Calculated properties

LAK ΔSCF on r2SCAN geometries gives a Hf atom (bonded to 5 O at 2.00 to 2.29 Å and 1 N at 2.12 Å; bonded to the added N; 3.5 Å into the amorphous HfO2 from the electrode's outer plane) at interstitial N (1.6 Å into the amorphous HfO2 from the electrode's outer plane) in a stack of amorphous HfO2 between TaN(001) electrodes with 4.8 more O per nm² (remark: atoms' shifts narrowly missed their lab check; one small model of the interface; the stack has a lower, rebuilt form; includes a wider rearrangement of the stack; the oxide's binding energies are probably too high) a Fermi-referenced Hf 4f binding energy of the solid minus the vacuum-referenced value for HfF₄ gas of -8.20 eV. PBE0-D3(BJ)//ωB97X-D3(BJ) predicts that the initial complex formed between HfCl₄ and CH₃CH₂OH in the gas phase before protolytic cleavage to Hf(CH₃CH₂O)Cl₃ and HCl (calculated as a singlet) (remark: not checked against measurements) has a ΔH(298 K) relative to separated reactants of -80.4 kJ mol⁻¹. transition-state theory on ωB97M-V//r2SCAN+rVV10 gives the reaction O-Ti(OEt)3* + H2O → O-Ti(OH)(OEt)2* + EtOH (co-reactant's ligand exchange; following O-H* + Ti(OEt)4 → O-Ti(OEt)3* + EtOH; the grafted Ti is bonded to one O and one OH of the surface) on hydroxylated anatase TiO2(001), with 4.7 terminal OH per nm² (1.28 nm² cell) (remark: r2SCAN+rVV10 missed its lab check on barriers) a log10 of the rate in s⁻¹ per unoccupied site for gas-phase reactant at 1 Torr crossing the barrier at 100 °C of -1.3, a log10 of the rate in s⁻¹ per unoccupied site for gas-phase reactant at 1 Torr crossing the barrier at 200 °C of -0.7, a log10 of the rate in s⁻¹ per unoccupied site for gas-phase reactant at 1 Torr crossing the barrier at 300 °C of -0.3, a log10 of the rate in s⁻¹ per unoccupied site for gas-phase reactant at 1 Torr crossing the barrier at 400 °C of 0.0, a log10 of the rate constant in s⁻¹ from the adsorbed state at 100 °C of 4.0 and a log10 of the rate constant in s⁻¹ from the adsorbed state at 200 °C of 5.9. DD-PBE0 on HSE06 geometries predicts that the Ca(Ga)–Zr(Ga) pair in monoclinic gallium oxide (charge +1, spin 1/2, on the Ga site with 6 O at a mean 2.00 Å and the Ga site with 6 O at a mean 2.00 Å, about C1 symmetry, nucleus: O with 2 Ga at 1.91 to 2.07 Å and 1 Ca at 2.29 Å, with the most spin) has an isotropic ¹⁷O HFCC of -56.4 MHz, an electron–nuclear dipolar coupling constant T for ¹⁷O (A∥ = A_iso + 2T) of -127 MHz, a ¹⁷O quadrupole coupling constant of -14.3 MHz and a spin density integrated over the atom's Voronoi cell of 0.858 electrons. LAK on r2SCAN geometries predicts that an In atom (neighbours O at 2.01, 2.07, 2.11 and 2.44 Å; H at 1.82 Å; nearest metal Zn at 2.97 Å; 1.82 Å from the defect) at an O vacancy holding one H (charge 0; as H on metal; the missing O was bonded to 3 In; nearest metals In at 2.1 Å, In at 2.2 Å, In at 2.8 Å, In at 2.9 Å and In at 3.5 Å) in amorphous InZnO_x (In/Zn = 2/1) (remark: not checked against measurements; a learned potential made the glass; the structure isn't a minimum in HSE06; the isotropic part lacks core polarization; this form is never the stable one in HSE06) has an A_iso(¹¹⁵In) of 66.4 MHz, a ¹¹⁵In hyperfine coupling tensor principal component (smallest in magnitude) of 61.6 MHz, a principal hyperfine parameter A_ii of ¹¹⁵In (second largest in magnitude) of 62.3 MHz and a largest-magnitude eigenvalue of the In-115 hyperfine matrix of 75.2 MHz. HISS gives N_C near the interface of SiO₂ with the polar (0001) and (000-1) faces of 4H-SiC (3.9 Å inside 4H-SiC from interface 1, SiO₂/4H-SiC on the (0001) Si face) (remark: one site in one model; a metastable level in HSE06; the same calculation in HSE06 missed its lab check) a 0/-1 CTL referenced to the 4H-SiC VBM of 3.49 eV. rev-vdW-DF2 predicts that an ordered monolayer of the phosphonic acid C18H39O3P (R-PO(OH)2 → RPO3* + H2, R = octadecyl) on bare (110)-oriented NiAl surface (Γ = 4.33 molecules nm⁻², 1/cell) (remark: this kind of calculation missed its lab check; such tilts were far too large) has a tail-group tilt (from surface normal) of 41 °. r2SCAN with half a core hole gives an O atom (of a hydroxyl; neighbours Zn at 2.07 Å (which has 5 O), In at 2.23 Å (6 O), In at 2.30 Å (6 O); H at 0.986 Å; 0.99 Å from the defect) at interstitial H (charge +1; as a hydroxyl; nearest metals In at 2.3 Å, Zn at 2.5 Å, In at 2.6 Å, Zn at 3.0 Å and In at 3.1 Å) in amorphous oxide with a metal composition of In:Ga:Zn = 2:1:3 (spectral broadening 1 eV, measured ZnO peak used as the energy calibration standard) (remark: such values missed their lab check; a learned potential made the glass) a leading-edge position of the O K-edge XAS at σ_abs = 0.25 Mb of 533.74 eV, an O K-edge XAS centroid (528–548 eV) of 539.69 eV, an O K-edge XAS peak position (1st of 2 peaks) of 536.1 eV and an O K-edge XAS peak position (peak 2 of 2) of 540.3 eV. r2SCAN predicts that interstitial C in cubic BAs [F-43m] (in the lowest form on its migration path) (remark: not checked against measurements) has a P_min (q = -2, E_F at VBM), lowest principal value of the elastic dipole tensor P_ij (P > 0 for expansion) of -2.6 eV, a middle eigenvalue of the elastic dipole tensor, charge state -2, E_F at the valence band maximum (positive for lattice expansion) of 4.9 eV and a maximum principal elastic dipole, charge -2, E_F − E_VBM = 0 (positive for expansion) of 28.4 eV. r2SCAN+rVV10 on rescaled rev-vdW-DF2 geometries predicts that the Si-terminated PtSi(011) surface with one Si atom at 1.9 Å depth replaced by Nb (b < a < c setting) (remark: the same calculation in rev-vdW-DF2 missed its lab check on pure metals) has a substitutional energy of Nb at the Si site (μ_Nb and μ_Si from the pure solids) of 1.81 eV and a solute segregation energy (zero at the corresponding site 5.1 Å deep, negative where this site is more stable) of -0.12 eV. PBEsol gives the close-packed ledge of type B (triangular microfacet) on the (111) surface, Ti-terminated, of titanium nitride (TiN) [Fm-3m] ((221) vicinal, 8.6 Å terraces, step height 1 layer, no reconstruction, 2nd-lowest-energy edge termination (PBEsol, midpoint μ), min. CN = 2 at Ti, N deficit 0.33 atoms/period vs bulk + terraces) a reduction in step energy per period due to relaxation of 178 meV, a number of missing neighbors within 2.53 Å per step period, in excess of those of the terraces of 2, a period along the step edge of 2.98 Å and a step height of 2.43 Å. ωB97M-V//ωB97X-D3(BJ) predicts that the gas-phase reaction of the rhodium amidinate complex Rh(Me-amd)(CO)₂ with NH₂ to form Rh(CH₃NC(CH₃)NCH₂)(CO)₂ and NH₃ (Me-amd: N,N'-dimethylacetamidinate) has an Eckart transmission coefficient for the highest-energy transition state at 100 °C of 1, an Eckart transmission coefficient for the highest-energy transition state at 200 °C of 1, an Eckart transmission coefficient for the highest-energy transition state at 300 °C of 1 and an Eckart transmission coefficient for the highest-energy transition state at 400 °C of 1. rev-vdW-DF2 + harmonic transition-state theory predicts that diffusion of subsurface N toward the Ni/Si-terminated NiSi(010) surface (lattice axes b < a < c, N coverage 10.4 nm⁻² (6 atoms per cell), most weakly bound adatom moved from its most stable site up to 2.15 Å deep to its most stable surface site, other adatoms remaining on the surface) (remark: not checked against measurements; a host atom moved far off its site; metastable, as a structure with a displaced host atom lies lower; a lower route may have been missed; a lower minimum on the inner side makes the barrier from there higher; the saddle leads to a state with a displaced host atom) has a log₁₀(k/s⁻¹) at 200 °C of 4.2, a log₁₀(k/s⁻¹) at 300 °C of 5.8 and a log₁₀(k/s⁻¹) at 400 °C of 6.8. LAK on r2SCAN geometries predicts that an In atom (neighbours O at 2.05, 2.11, 2.15, 2.17, 2.31 and 2.59 Å; nearest metal Zn at 3.06 Å; 5.27 Å from the defect) at an O vacancy holding one H (charge 0; as H on metal; the missing O was bonded to 1 In, 1 Ga and 1 Zn; nearest metals Ga at 1.9 Å, Zn at 1.9 Å, In at 2.5 Å, Ga at 2.6 Å and In at 2.9 Å) in am-InGaZnO₄ (remark: not checked against measurements; a learned potential made the glass; it may ionize in a larger cell; the isotropic part lacks core polarization; this form is never the stable one in HSE06) has an A_iso(¹¹⁵In) of 110 MHz, a ¹¹⁵In hyperfine coupling tensor principal component (smallest in magnitude) of 107 MHz, a principal hyperfine parameter A_ii of ¹¹⁵In (second largest in magnitude) of 107 MHz and a largest-magnitude eigenvalue of the In-115 hyperfine matrix of 115 MHz. harmonic transition-state theory on optB88-vdW//rev-vdW-DF2 gives the decomposition of surface-bound CH₃C(O)O to surface-bound CH₃CO and oxygen adatom on Pt(111) (remark: the same calculation in rev-vdW-DF2 missed its lab check on barriers) a log10 k_fwd (s⁻¹) at 200 °C of -3.3, a log10 k_fwd (s⁻¹) at 300 °C of -0.6, a log10 k_fwd (s⁻¹) at 400 °C of 1.3 and a lg(k_rev/s⁻¹) at 300 °C, site-normalised, unit coverages of 5.2. transition-state theory on HSE06-D3(BJ)//r2SCAN+rVV10 with a CCSD(T) cluster correction predicts that the etch step (*O)3SiF + H2O(g) → (*O)2SiF(OH) + *OH (H2O breaking the Si-O back bond; once the site has reacted with 1 HF) on bare α-quartz SiO₂(0001) closed by siloxane bridges (cell area 1.44 nm²) (remark: r2SCAN+rVV10 missed its lab check on barriers) has a log10 of the forward rate per vacant site (s⁻¹) from the gas at a reactant partial pressure of 1 Torr and 25 °C of -19.1, a log10 of the forward rate per vacant site (s⁻¹) from the gas at a reactant partial pressure of 1 Torr and 250 °C of -10.0, a log10 of the forward rate per vacant site (s⁻¹) from the gas at a reactant partial pressure of 1 Torr and 600 °C of -5.1, a log10 of the rate constant in s⁻¹ for reaction from the adsorbed state at 25 °C of -13.0 and a log10 of the rate constant in s⁻¹ for reaction from the adsorbed state at 250 °C of -2.7. a collision-limit estimate on r2SCAN-D4//PBE0-D3(BJ) predicts that the gas-phase reaction HfCl(OMe)3 → Hf(OMe)3 + Cl (remark: not checked against measurements) has an upper bound on log10(k∞/s⁻¹) at 200 °C of -39.1, an upper bound on log10(k∞/s⁻¹) at 300 °C of -29.2 and an upper bound on log10(k∞/s⁻¹) at 400 °C of -22.1. optB88-vdW//rev-vdW-DF2 gives Al(CH3CH(CH2)CH3)(acac) adsorbed on Al/Ru-terminated RuAl(110) (acac: acetylacetonate) (remark: the same calculation in rev-vdW-DF2 missed its lab check) a reaction energy to form it from solid aluminum and gaseous CH₄, H₂O and H₂ of 3.38 eV. HSE06 ΔSCF on r2SCAN+rVV10 geometries predicts that a surface Hf atom (bonded to 4 O and 2 F, and to O of the adsorbate; 0.9 Å below the adsorbate-free surface's top heavy atom) beside intact adsorbed hexafluoroacetylacetone (enol) on fluorinated monoclinic HfO2(001), with 7.6 bridging F per nm² (coverage 0.95 per nm²) (remark: its lab check passed, but had no case like this; one of several forms of this termination; the surface is metastable, as it has a lower form; its calibration, in a metal, may not carry over; at best metastable, as a reacted form is lower; less sure for a transition metal in a compound) has a binding energy E_b of the hafnium 4f7/2 level with respect to the vacuum level of the surface without adsorbates (calibrated to one measured line) of 22.51 eV. HSE06 predicts that polar orthorhombic (Pca21) Hf₀.₅Zr₀.₅O₂ with Eu on 12.5% of the cation sites and compensating vacancies on 3.12% of the O sites (no applied stress, one SQS realization with cell contents Hf₁₄Zr₁₄Eu₄O₆₂) has an ε_r^S (static, mean) of 24.3, a static dielectric constant for E ∥ a (long axis), clamped cell of 20.5, an ε_22^S (static) of 24.4 and a static dielectric tensor component ε_33 at fixed strain, with 3 along the polar axis c of 28.0. r2SCAN predicts that interstitial O near the interface of amorphous Al2O3 on amorphous InGaZnO4 (4.1 Å into the amorphous InGaZnO4 from interface 2, bonded to 1 Ga + 1 O + 1 Zn at charge 0, bonded to 1 Al + 2 In + 1 Zn at charge -2, Fermi level at the VBM of amorphous InGaZnO4, against O2 molecules) (remark: one site in one model; includes a wider rearrangement of the stack; not converged with the cell's size; its depth differs with its charge; not checked against measurements) has an E_f (q = -2) of 1.97 eV. r2SCAN+rVV10 predicts that interstitial W in 2H-MoTe2 [P63/mmc] (remark: the spin is unsure; a lower state may be missing) has a N_unpaired (q = +2) of 0.0, a N_unpaired (q = +1) of 1, a N_unpaired (q = -1) of 1, an on-site magnetic moment of W in the +1 charge state, integrated over the PAW sphere of 0.18 μB and an on-site magnetic moment of W in the -1 charge state, integrated over the PAW sphere of 0.08 μB. PBEsol on HSE06 geometries gives the Al(Si)–P(Si) pair in hafnon (hafnium silicate) (charge -1, spin 1/2, about C1 symmetry, nucleus: Si with 4 O at 1.62 to 1.63 Å, 5.5 Å from the atom with the most spin) (remark: this charge is never the stable one; the isotropic part lacks core polarization) an isotropic part of the ²⁹Si hyperfine tensor of -2.18 MHz and an anisotropic part b of the silicon-29 hyperfine interaction (where A∥ = a + 2b) of -0.23 MHz. RPBE//rev-vdW-DF2 predicts that H loss from adsorbed C₂H₂ to give CHC* and H* on Al/Rh-terminated RhAl(110) with 15.8 atoms/nm² of predeposited Al (supercell area of 1.01 nm²) (remark: the surface itself rearranges) has an activation energy from the adsorbed reactant of 1.60 eV, a transition-state energy relative to the gas-phase reactant of 0.50 eV and a change in apparent activation energy relative to the clean surface, both measured from the gas phase of 0.68 eV.